Computed values

r²SCAN+U run on CoMn2ReO6 (cobalt manganese rhenium oxide) in P1 finished: ΔH_f = -1.77 eV per atom